Task: estimate the r2SCAN+rVV10 result for the orthorhombic NbTa2Si6 (0 0 1) surface [No. 21] (thickness t = 19.8 Å) (remark: doubtful: it includes the strain energy of another functional's geometry).
Answer: surface energy 2.8 J/m²